Calculations on Cs2PbSnICl5 (Pmmm) with PBE yield an average distance between I and its 2 nearest neighbours of 3.076 angstrom.

With r²SCAN, we obtain for CdBiS2I (C2/m) an average distance between I and its 2 nearest neighbours of 2.910 angstrom.